Computed values

We ran HSE06 on Hf2Mg3(11-20) surface [#166] (11.1 Å film) and found that its near-Fermi-level density of states (DOS, window half-width ≈ 0.2 eV) is 0.508 states/eV per atom.
When Al3Pt4Zn [#139] is calculated with vdW-DF3-opt1, the near-Fermi-level density of states (DOS, window half-width ≈ 0.2 eV) is 0.422 states/eV per atom.
We ran PBEsol+SOC on CoPt8(100) surface [#139] (4.1 Å film) (remark: doubtful) and found that its near-Fermi-level density of states (DOS, window half-width ≈ 0.2 eV) is 1.774 states/eV per atom, its max. atomic spin moment ms is 1.974 Bohr magnetons and its magnitude of the largest atomic orbital magnetic moment is 0.072 Bohr magnetons.
When a (10-11) thin film of Mo2O3 (molybdenum sesquioxide) (about 10 Å thick, with S for the outermost O) is calculated with r2SCAN, the near-Fermi-level density of states (DOS, window half-width ≈ 0.2 eV) is 0.349 states/eV per atom.